Simulation summary

| Formula | Space group | Case | Theory | Remark | Effective mass of electrons [m_0] |
|---|---|---|---|---|---|
| beta-NaFeO2-type zinc germanium nitride | - | - | LDA | - | 0.19 |
| TiSiO₄ (titanium orthosilicate) | Cmmm | - | LDA | - | 0.81 |
| BaCdAsF | P4/nmm | on the lattice of BaCdSbF | PBEsol | - | 0.23 |
| NbS2Cl2 | C2/m | -3.6% uniaxial strain along [001] | WC | doubtful | 0.98 |